Computed values

PET-OMAD-S (machine-learned potential) run on Ta₂MoSi [P4₂/mmc, No. 131] finished: bulk modulus B0 = 211 GPa